DFT (PBEsol) run on orthorhombic CrFeIr2 intermetallic [Pmmm], biaxial ε∥ = +3%, (001) plane (remark: doubtful) finished: maximum distance from Cr to its first-shell neighbors = 2.729 angstrom, lattice strain perpendicular to the (001) planes = -1.203 %
DFT (r2SCAN) run on monoclinic chromium tungsten titanium carbide Cr3WTi2C6 [C2/m], uniaxial [010] strain of -4.5% finished: maximum distance from Cr to its first-shell neighbors = 2.129 angstrom, avg. transverse strain εT = 1.132 %